Computed values

crystal & system & functional & remark & transition-state energy (relative to the separated reactants) [eV] \\
\hline
amorphous SiO₂ with 4.1 OH/nm² & reaction [C6H5O3P]H* + MoCl5 → [C6H5O3P]MoCl4* + HCl at a full inhibitor layer of phenylphosphonic acid (bound by PhPO3H2 + OH* → PC6H6O3* + H2O; 3.4 per nm²), A = 1.45 nm² per cell & optB88-vdW//r2SCAN+rVV10 & not checked against measurements; from a constrained structure, not a true saddle; one patch of a glass that a learned potential made; the products lie above the transition state; the slab has a lower form & -0.24 \\